r²SCAN+rVV10 predicts that a polar orthorhombic Hf0.5Zr0.5O2(111) thin film (space group Pca2_1) with rhodium (111) top and bottom electrodes shorted together (10 cation planes thick, ordered alloy, fcc Rh strained to fit the film, abrupt single-domain model, polarization counted from cubic fluorite, at the interface that the polarization points toward) (remark: not checked against measurements) has a 2D density of O(film)···Rh(electrode) close contacts of 6.6 per nm², a minimum distance between O in the film and Rh in the electrode of 2.02 angstrom, an avg. contact length, film O to electrode Rh of 2.06 angstrom, a 2D density of Zr(film)···Rh(electrode) close contacts of 17.7 per nm², a minimum distance between Zr in the film and Rh in the electrode of 2.87 angstrom and an avg. contact length, film Zr to electrode Rh of 3.36 angstrom.